Calculated properties

| crystal | system | theory | remark | E_seg^FS, solute from a bulk substitutional site in W to the W fracture surface (negative = binding) [eV] |
|---|---|---|---|---|
| aluminum at the coincidence-lattice interface between the (001) faces of W and TiN | solute coverage 1 atom per 0.80 nm², 8:9 coincidence cell, 45° rotation, TiN strained -0.2% and -0.2% | DFT (r2SCAN) | not checked against measurements; an idealized interface, with no sites tried inside the TiN | -2.29 |